Na5LiCl4Br2 in C2, no. 5; WC (remark: doubtful: it includes the strain energy of another functional's geometry); enthalpy of mixing ΔH_mix from the Immm end members Li3Cl2Br and Na3Cl2Br: 10.64 meV/atom
Na3Li3Cl4Br2 in C2/m, no. 12; WC (remark: doubtful: it includes the strain energy of another functional's geometry); enthalpy of mixing ΔH_mix from the Immm end members Li3Cl2Br and Na3Cl2Br: 19.32 meV/atom